Calculated properties

Q: What does GGA-PBEsol give for the band of the antisymmetric Si-O stretch of O bonded to two Si (one mode per cell) at the reacting site before the step O-SiMe3* + Sn(NMe2)4 → O-Sn(NMe2)3* + SiMe3(NMe2) (earlier: SiMe3(NMe2) binds at O-H and loses NMe2 as HNMe2) on α-cristobalite SiO2(101) with 4.9 single silanols per nm² (1.6 nm² cell) (remark: such values missed their lab check in r2SCAN+rVV10)?
A: The ω_harm is 1056 cm^-1.

Task: estimate the DD-PBE0 on HSE06 geometries result for Pt on Si's site in zinc-blende SiGe [F-43m] (an ordered alloy, charge +1, spin 1/2, about C3v symmetry, nucleus: Si with 4 Ge at 2.40 Å, 7.92 Å from the atom with the most spin, mean of 3 alike) (remark: sensitive to the k-mesh).
Answer: Voronoi atomic spin population ρ 0.009 electrons

Task: estimate the r2SCAN+rVV10 result for a surface W atom (bonded to 10 W, and to Cl of the adsorbate; 0.1 Å above the adsorbate-free surface's top heavy atom; one of 2 alike) beside intact adsorbed Si(nPr)Cl3 on adsorbate-free W (110) facet (coverage 0.88 per nm²) (remark: at best metastable, as a reacted form is lower).
Answer: smallest bonded W–W distance 2.72 Å, largest bond length d(W–W) 3.17 Å and W(surface)-Cl(adsorbate) bond distance 2.75 Å

Task: estimate the HSE result for the complex formed by the nitrogen self-interstitial and a substitutional manganese impurity at the gallium site in wurtzite gallium mononitride [P6₃mc, no. 186] (charge +1, spin 2, about Cs symmetry, nucleus: Ga with 4 N at 1.90 to 2.01 Å, 3.44 Å from the atom with the most spin, mean of 2 alike) (remark: a state with opposed spins is lower; not HSE06's ground state).
Answer: ⁶⁹Ga quadrupolar coupling constant CQ 51.7 MHz, asymmetry of the EFG tensor 0.21, Voronoi atomic spin population ρ 0.030 electrons, Ns↑ − Ns↓ in the atom's PAW sphere 0.005 electrons, site-projected net spin of p character (PAW sphere) 0.028 electrons and d-orbital spin population in the atom's PAW sphere 0.008 electrons

Q: What does r²SCAN give for interstitial H near the interface of HfSiO4 on Si(001) (0.6 Å into the Si from interface 1, the upper (001) face of Si against HfSiO4, bonded to 1 O at charge +1, bonded to 2 Hf at charge -1) (remark: one site in one model; its depth differs with its charge; the same calculation in HSE06 missed its lab check)?
A: The effective correlation energy U (negative for negative-U behavior), charge state 0 is -1.33 eV.

Q: What does LDA give for a single layer of NbOI₂-type NbOI₂ (at +1% biaxial strain, relaxed from a polar start) (remark: not checked against measurements)?
A: The 2D stress along the M–O chain direction, tension positive is 1.90 N/m and the 2D stress along the halide-bridging axis, tensile taken as positive is 0.72 N/m.

Task: estimate the PBEsol on rescaled r2SCAN geometries result for a free-standing 1.12 nm thick (101) film of Mo2N [I41/amd] (18 atomic layers, both faces Mo-terminated and cut 0.94 Å above the next Mo/N layer, 300 K, current along [010]) (remark: not checked against measurements).
Answer: ballistic conductance per unit width 6.19 G₀/nm, conductance per unit cross-section in the ballistic limit 0.429 ×10¹⁵ S/m², per-area ballistic conductance ratio (G/A)/(G/A)_bulk 0.450 and σ/σ_bulk (same constant τ) 0.267

Q: What does PBEsol at r2SCAN's lattice give for the complex formed by a substitutional silicon impurity at the zirconium site and a substitutional germanium impurity at the zirconium site in monoclinic zirconium(IV) oxide [P2₁/c, no. 14] (charge -2, C1 symmetry, local vibrational mode: the highest of 3) (remark: its lab check passed, but had no case like this; the structure may be metastable in r2SCAN)?
A: The harmonic vibrational wavenumber is 894 cm^-1.

Q: What does PBEsol on r2SCAN geometries give for vacancy-mediated calcium diffusion in Ta (elemental tantalum) [Im3̄m, no. 229] (on Ta's site, paired with a vacancy of Ta) (remark: the same calculation in r2SCAN missed its lab check on differences between solutes; may not be converged with the cell's size)?
A: The intrinsic diffusion activation energy (equilibrium vacancies) is 3.19 eV and the Q at fixed vacancy concentration is -0.08 eV.

Q: What does r2SCAN+rVV10 give for the reaction Si-CH3 + H2S → Si-SH + CH4 of one molecule with one Si-CH3 bond in methylated silica glass (SiCOH) with equal numbers of methyl groups and Si atoms (simulation cell Si₂₂C₂₂O₃₃H₆₆) (at one 1.84 Å bond picked as typical, with the attacked Si bonded to O at 1.63, O at 1.63, O at 1.63 and C at 1.84 Å, and the leaving C to 3 H and 1 Si at angles of 111°, 111° and 111° to the bond, at the transition state) (remark: the glass is a bond-switching model)?
A: The imaginary frequency ν‡ with the rest of the glass network frozen is 395 cm^-1, the Si···C separation of the attacked centre and the leaving atom is 2.18 Å, the distance of the molecule's sulfur atom from the attacked silicon atom is 2.61 Å, the S(molecule)–H(transferred) distance is 1.91 Å and the distance of the transferred hydrogen atom from the leaving carbon atom is 1.23 Å.

Q: What does HSE06 on r2SCAN geometries give for an O atom (bonded to 3 In and 1 Zn; 3.11 Å from the defect) at an O vacancy holding two H (charge +2; as one H on metal and a hydroxyl; the missing O was bonded to 3 In; nearest metals In at 1.9 Å, In at 2.2 Å, In at 2.7 Å, In at 3.1 Å and In at 3.3 Å) in amorphous oxide of In and Zn in the atomic ratio 5:1 (remark: such values missed their lab check; a learned potential made the glass)?
A: The ¹⁷O NMR quadrupolar coupling parameter C_Q is 2.30 MHz.

Q: What does r²SCAN give for La on Ir's site in amorphous Ir45Ta55 (mean over sites) (remark: not checked against measurements; a learned potential made the glass; only 2 sites gave a value)?
A: The site-substitution energy against elemental bulk La and Ir is 3.99 eV.

Task: estimate the RPBE//rev-vdW-DF2 result for the reaction CH3C(O)2CHC(CH2)O* → CH3C(O)2CHC(CH)O* + H* on Ir(100).
Answer: forward activation barrier from the adsorbed reactant 0.65 eV

Task: estimate the r²SCAN result for SiC (carborundum) [P6₃mc, no. 186] (wurtzite structure, in shear on (10-10) along [-12-10], other stresses relaxed) (remark: this method missed its lab check).
Answer: theoretical shear strength at the first true-stress peak 40.0 GPa and normalized ideal shear strength τ_max/G 0.186

Q: What does ωB97M-V//ωB97X-D3(BJ) give for an intermediate of the gas-phase ligand exchange YCl3 + Al(C2H5)3 → Y(C2H5)Cl2 + Al(C2H5)2Cl (singlet, with both the old and the new bonds) (remark: not checked against measurements)?
A: The H − H(separated reactants) at 298 K is -148.5 kJ/mol.

Task: estimate the LAK on r2SCAN geometries result for an O atom (bonded to 3 In and 1 Ga; 3.15 Å from the defect) at an O vacancy holding two H (charge +2; as one H on metal and a hydroxyl; the missing O was bonded to 1 In, 1 Ga and 1 Zn; nearest metals Ga at 1.7 Å, In at 2.3 Å, Zn at 2.4 Å, In at 3.3 Å and Zn at 3.4 Å) in amorphous 2:1:2 indium-gallium-zinc oxide (remark: such values missed their lab check; a learned potential made the glass; the sign means little, as η is near 1).
Answer: ¹⁷O NMR quadrupolar coupling parameter C_Q 3.32 MHz

Q: What does rev-vdW-DF2 give for Co(CO)4 adsorbed on Co/Si-terminated CoSi(100) precovered with 3.4 CO per nm² (1.17 nm² cell) (remark: it may split as it lands)?
A: The maximum C-O bond length within the adsorbate is 1.27 Å.

Task: estimate the r2SCAN ΔSCF result for an O atom (neighbours Ga at 1.85 Å (which has 4 O), Ga at 1.88 Å (4 O), Zn at 1.97 Å (4 O); 2.4 Å from the defect) at interstitial H (charge -1; as H on metal; nearest metals Zn at 1.6 Å, Zn at 2.0 Å, Zn at 2.4 Å, Ga at 2.5 Å and Ga at 2.9 Å) in amorphous oxide of Ga and Zn in the atomic ratio 1:2 (remark: not checked against measurements; a learned potential made the glass; usually not the lowest form at this charge; includes a lasting rearrangement of the glass; without the cell's charged background, about 0.2 eV higher per unit of positive charge).
Answer: ΔEB(O 1s) with respect to the pristine-film O average -0.16 eV

Task: estimate the optB88-vdW//rev-vdW-DF2 result for CH₃F_ads → CH₃_ads + F_ads on aluminum-terminated Ni₂Al₃(101̄1) (remark: the same calculation in rev-vdW-DF2 missed its lab check; a structure isn't fully relaxed).
Answer: forward activation barrier from the adsorbed reactant 0.26 eV and transition-state energy referenced to the vapour-phase reactant -0.14 eV

Q: What does r2SCAN with a full core hole give for an O atom (neighbours Ga at 1.90 Å (which has 5 O), Zn at 1.99 Å (4 O), Zn at 2.03 Å (4 O), In at 2.61 Å (6 O)) in amorphous In-Ga-Zn oxide (In:Ga:Zn = 2:1:3) (defect-free, quenched sample 1, 1 eV broadening, energy scale calibrated to ZnO's measured peak) (remark: such values missed their lab check; a learned potential made the glass)?
A: The leading-edge position of the O K-edge XAS at σ_abs = 0.25 Mb is 532.10 eV, the centre of gravity of the oxygen K-edge X-ray absorption spectrum over 528–548 eV is 538.32 eV, the O K-edge XAS peak position (1st of 3 peaks) is 534.5 eV, the photon energy of O K-edge absorption peak 2 of 3 is 537.3 eV and the O K-edge XANES peak position (peak 3 of 3) is 545.2 eV.

Task: estimate the HSE result for a silicon vacancy (V_Si) in the vicinity of the Si(001)-Si₂N₂O interface (0.9 Å into the Si from interface 1, at a site bonded to 2 N + 2 Si, Fermi level at the VBM of Si, against Si) (remark: one site in one model; a nearby site is lower; a lower state of another sort isn't counted; includes a wider rearrangement of the stack; the carrier is trapped on other atoms nearby; its rebonding leaves an atom further out short of a bond; not checked against measurements).
Answer: formation energy of the +1 charge state 3.87 eV, formation energy of the 0 charge state 4.29 eV and formation energy of the -1 charge state 5.25 eV

Q: What does RPBE//rev-vdW-DF2 give for the reaction SiH3Cl* → SiH3* + Cl* on Si-terminated C54-TiSi2(111) precovered with 1.7 C6H6 per nm² (1.82 nm² cell) (remark: only an estimate, as no saddle converged)?
A: The reverse barrier height, Eb,rev, from products at infinite separation on the surface is 0.45 eV and the transition-state energy referenced to the vapour-phase reactant is 0.45 eV.

Q: What does RPBE at r2SCAN's lattice give for Ca on Hf's site next to N on O's site in monoclinic HfO2 [P21/c] (charge +3, at a 3-fold site of O, C1 symmetry, local vibrational mode: the 2nd highest of 2) (remark: its lab check passed, but had no case like this; the structure may be metastable in r2SCAN; may lie within the host's longitudinal optical band)?
A: The ω_harm (96-site cell, 1 k-point) is 835 cm^-1.

Task: estimate the RPBE on r2SCAN geometries result for Fe in solid solution in WSi₂ (tungsten silicide) [I4/mmm, no. 139] (rich limits set by the pure elements or spontaneous vacancies, ignoring other compounds) (remark: the same calculation in r2SCAN missed its lab check; may not be converged with the cell's size; this route is in doubt).
Answer: activation energy for W-vacancy-mediated diffusion at equilibrium under W-rich conditions, referenced to the most stable site 9.15 eV and equilibrium activation energy Q for diffusion via W vacancies in the Si-rich limit, measured from its lowest-energy site 8.24 eV

Task: estimate the r2SCAN+rVV10 on rev-vdW-DF2 geometries result for an ordered monolayer of the alkyne C20H38 (R-C≡CH → RCC* + ½ H2, R = octadecyl) on Al(111) (clean surface) (4.15 molecules per nm², 2 per cell) (remark: not checked against measurements; a thicker slab binds a little more weakly).
Answer: energy change per molecule on reaction of the gas with the uncoated surface (negative if energy is released) -1.97 eV

Q: What does HSE give for Ti on Al's site in wurtzite AlN [P63mc] (charge 0, spin 1/2, about Cs symmetry)?
A: The N↑ − N↓ summed over all Al atoms is 0.05 electrons, the N↑ − N↓ summed over all N atoms is 0.08 electrons and the N↑ − N↓ summed over all Ti atoms is 0.87 electrons.

Task: estimate the r2SCAN+rVV10 result for the antipolar o-phase of Hf₀.₅Zr₀.₅O₂ with space group P 2_1/b 2_1/c 2_1/a (Pbca) (clamped to the polar phase's (101) plane at -1% biaxial strain, in its own lowest orientation, one quasi-random Hf16Zr16O64 cell).
Answer: ECN of Hf 6.9, average bond length of Hf 2.131 Å, ECN of Zr 6.8, average bond length of Zr 2.143 Å, ECN of O 3.5 and average bond length of O 2.135 Å

Task: estimate the r²SCAN result for an additional H atom in a-W₄N (in one cell, at the most stable site, with nearby atoms W 1.89, W 1.90, W 1.94 Å away) (remark: a learned potential made the glass).
Answer: Bader charge on H -0.48 e, estimated hydrogen partial volume v_H 2.2 Å^3 and maximum host-atom displacement (W atom) 0.13 Å

Task: estimate the HSE result for the complex formed by a substitutional carbon impurity at the oxygen site and a substitutional beryllium impurity at the gallium site in monoclinic gallium sesquioxide (charge 0, spin 1/2, on the Ga site with 4 O at a mean 1.84 Å and the O site with 3 Ga at a mean 1.87 Å, about C1 symmetry, nucleus: O with 1 Be at 1.67 Å and 3 Ga at 2.00 to 2.09 Å, 2.8 Å from the atom with the most spin) (remark: this charge is never the stable one).
Answer: smallest-magnitude principal value of the ¹⁷O hyperfine tensor -8.90 MHz, principal component of A(¹⁷O) with the second-largest magnitude -8.96 MHz, ¹⁷O principal hyperfine coupling constant (largest in magnitude) -22.0 MHz and A_iso^core(¹⁷O) 3.21 MHz

Q: What does r2SCAN+rVV10//rev-vdW-DF2 give for CH3F adsorbed on Si/Ti-terminated Ti5Si3(0001) (remark: the same calculation in rev-vdW-DF2 missed its lab check on binding energies; run without spin, with rev-vdW-DF2's change with spin added; the program warned about an electronic state)?
A: The harmonic-oscillator adsorption free energy at 10 Pa, 200 °C is 0.41 eV, the harmonic-oscillator adsorption free energy at 10 Pa, 300 °C is 0.62 eV and the harmonic-oscillator adsorption free energy at 10 Pa, 400 °C is 0.83 eV.

Task: estimate the r²SCAN result for a Ga atom (with a share of the trapped electrons; neighbours O at 1.87, 1.89 and 1.94 Å; nearest metal Ga at 2.67 Å; 1.43 Å from the defect) at an O vacancy (charge 0; the missing O was bonded to 2 Ga and 1 Zn; nearest metals Ga at 1.4 Å, Ga at 1.7 Å, Zn at 2.1 Å, Ga at 3.5 Å and Ga at 3.8 Å) in amorphous Ga-Zn oxide (Ga:Zn = 2:1) (remark: a learned potential made the glass).
Answer: increase in s-electron count within the atomic sphere relative to the same atom without the defect 0.07

Q: What does RPBE on r2SCAN geometries give for Pt migration by the vacancy mechanism in RuSi [Pm-3m] (on Si's site, paired with a vacancy of Si, rich limits set by the pure elements or spontaneous vacancies, ignoring other compounds) (remark: the same calculation in r2SCAN missed its lab check; an upper bound; diffusion in real samples may be far faster)?
A: The Ru-rich activation energy for diffusion via equilibrium vacancies is 2.35 eV and the Si-rich activation energy for diffusion via equilibrium vacancies is 2.82 eV.